Ta$_2$Ru$_4$CuGe (P4/mmm), element: Ge by r2SCAN, harmonic => root-mean-square displacement of Ge along one axis at 298 K by r2SCAN 0.065 Å
PtS2 (Fd-3m) by r2SCAN+rVV10 => bulk modulus 62 GPa
OsIrZnGa$_3$ (C2), temperature: 300 by Boltzmann equation in PET-MAD, on a structure that the potential relaxed and DFT didn't => share of the lattice thermal conductivity that is tunnelling between modes at 300 K by the Boltzmann equation in a learned potential 4.00 %, share of the heat-carrying phonons' scattering that is by four-phonon collisions at 300 K by the Boltzmann equation in a learned potential 6.0 %, free path beyond which half of the heat is carried at 300 K by the Boltzmann equation in a learned potential 20.1 nm, lattice thermal conductivity along a at 300 K by the Boltzmann equation in a learned potential 4.74 W/(m K), lattice thermal conductivity along b at 300 K by the Boltzmann equation in a learned potential 3.48 W/(m K), lattice thermal conductivity along c at 300 K by the Boltzmann equation in a learned potential 4.78 W/(m K)
MgZnTeSe (11$\bar{2}$0) surface (R3m) by r2SCAN+rVV10 => ionization potential 5.7 eV
MgZn$_3$Te$_4$ (102) surface (I$\bar{4}$2m) by r2SCAN+rVV10 => surface energy 0.4 J/m²
MgTi$_2$ZnAl$_4$ (Pmmm) by DFT-r2SCAN => net moment 0.0 μB per atom
Na$_2$Al$_4$O$_7$ (P$\bar{1}$) by DFT-PBEsol => energy of formation -2.8 eV per atom
TiNb2 (P21/m), (100) surface by r2SCAN+rVV10 => surface energy 2.5 J/m²
Hf$_3$ZrC$_4$ (R$\bar{3}$m) by DFT-r2SCAN => spin polarisation of the current, negative for the minority spin 0.00 %, lowest plasma frequency of any direction 3.59 eV, highest plasma frequency of any direction 3.64 eV, resistivity times mean free path 28.7 10⁻¹⁶ Ω m², resistivity times mean free path, along the best axis 28.6 10⁻¹⁶ Ω m², resistivity times mean free path, along the worst axis 28.8 10⁻¹⁶ Ω m²
Au2Cr3Hf4Si3O24 (P1) by DFT-r2SCAN => energy of formation -2.5 eV per atom
Ba$_3$FeMo$_2$O$_9$ (P4mm) by DFT-r2SCAN => density 6.69 g/cm³, cohesive energy 5.75 eV/atom, states at Fermi level 0.146 per eV per atom
Mo$_2$Se$_3$S (0001) surface (P$\bar{6}$m2) by r2SCAN+rVV10 => surface energy 0.2 J/m²
ScAl3Se6 (P-31c), (3-1-21) surface by DFT-r2SCAN => surface energy 0.4 J/m²
CsPbF$_3$ (P4mm) by HSE06 with spin-orbit coupling => share of the conduction edge's spins on one axis in HSE06 50 %, spin splitting at the conduction edge in HSE06 250 meV, band gap with spin-orbit coupling in HSE06 3.56 eV, share of the valence edge's spins on one axis in HSE06 50 %, spin splitting at the valence edge in HSE06 42 meV, linear coefficient of the valence edge's spin splitting in HSE06 0.50 eV Å
Li2TiMoO6 (R3) by DFT-r2SCAN => volume 10 Å³ per atom
Re$_3$CoOs (Cmcm) by DFT-r2SCAN => density 19.49 g/cm³, cohesive energy 7.10 eV/atom, states at Fermi level 0.52 per eV per atom